At the HSE06-D3(BJ)//r2SCAN+rVV10 level, the etch step (*Si)2(*SiI)SiI + I2(g) → (*Si)(*SiI)SiI2 + *SiI (I2 breaking the Si-Si back bond) on Si(100)-(2×1), with one I on each dimer atom (1.18 nm² cell) (remark: not checked against measurements; includes the strain of a crowded layer) shows an adsorption energy before reaction (negative if bound) of -0.41 eV.

At the r2SCAN+rVV10 level, the etch step (*O)3SiF + CH3F(g) → (*O)2SiF2 + *OCH3 (CH3F breaking the Si-O back bond) on amorphous SiO2 with a surface OH concentration of 4.1 × 10¹⁴ cm⁻² (at the Si that starts bonded to F at 1.58, O at 1.60, O at 1.61 and O at 1.63 Å, whose 1.63 Å bond breaks, 1.45 nm² cell) (remark: not checked against measurements; one patch of a glass that a learned potential made; one site of one small amorphous model; the reference surface relaxed to a lower form; the surface is metastable, as it has a lower form) shows an adsorption energy before reaction (negative if bound) of -0.42 eV and a reaction energy (from the separated reactants to the product) of -1.45 eV.